DFT results

- RhSi2 (space group Fm-3m): r2SCAN meta-GGA theoretical density 5.88 g/cm^3, energy above the lowest-energy combination of other phases 79 meV/atom, E$_{coh}$ per atom 5.42 eV per atom, D(E$_F$) 0.32 per eV per atom
- spinel MgIn$_2$Se$_4$: r2SCAN+rVV10 theoretical density 5.26 g/cm^3, energy above the lowest-energy combination of other phases 10 meV/atom, E$_{coh}$ per atom 3.47 eV per atom
- orthorhombic intermetallic Li$_2$Cu$_3$Al (space group Pmmm): r2SCAN meta-GGA theoretical density 5.11 g/cm^3, E$_{coh}$ per atom 3.14 eV per atom, D(E$_F$) 0.279 per eV per atom
- tetragonal potassium cobalt hydride (K$_2$CoH$_7$) (space group P$\bar{4}$2m): r2SCAN meta-GGA theoretical density 1.74 g/cm^3, energy above the lowest-energy combination of other phases 48 meV/atom, E$_{coh}$ per atom 2.45 eV per atom